{"compound": "La2ScAlO6", "space_group": "P4/mmm", "method": "DFT (PBE)", "remark": "doubtful: it includes the strain energy of another functional's geometry", "formation energy per atom [eV/atom]": -3.28}
{"compound": "Ti2SiGe", "space_group": "Pmmm", "method": "DFT (PBE)", "remark": "doubtful: it includes the strain energy of another functional's geometry", "formation energy per atom [eV/atom]": -0.47}
{"compound": "Sc2GaAlO6", "space_group": "Cm", "method": "WC", "formation energy per atom [eV/atom]": -3.09}
{"compound": "ordered Zr0.5Hf0.5N", "space_group": "Pmmn", "method": "r2SCAN meta-GGA", "remark": "doubtful: it includes the strain energy of another functional's geometry", "formation energy per atom [eV/atom]": -1.96}
{"compound": "MgZnO2", "space_group": "P3m1", "system": "P3m1 order with 33% unlike pairs", "method": "PBE+D3", "remark": "doubtful: it includes the strain energy of another functional's geometry", "formation energy per atom [eV/atom]": -2.11}
{"compound": "Ga2Al2PSb3", "space_group": "R3m", "method": "MACE-MPA-0 (machine-learned potential)", "formation energy per atom [eV/atom]": -0.19}
{"compound": "CdHgV4O8", "space_group": "F-43m", "method": "DFT (PBE)", "remark": "not the ground state; doubtful: it includes the strain energy of another functional's geometry", "formation energy per atom [eV/atom]": -1.76}
{"compound": "rock-salt VN", "method": "AM05", "formation energy per atom [eV/atom]": -1.30, "observed": "formation enthalpy = -217.2 kJ/mol (298 K)"}
{"compound": "MoReSn2S8", "space_group": "Pmm2", "method": "rev-vdW-DF2", "formation energy per atom [eV/atom]": -0.39}
{"compound": "IrCu3Al8", "space_group": "C222", "method": "PET-OMAD-S (machine-learned potential)", "formation energy per atom [eV/atom]": -0.30}
{"compound": "ZnMn5Ir2", "space_group": "Amm2", "method": "MACE-MPA-0 (machine-learned potential)", "formation energy per atom [eV/atom]": -0.11}
{"compound": "Ca2YTaF12", "space_group": "C222", "method": "DFT (PBEsol)", "formation energy per atom [eV/atom]": -3.71}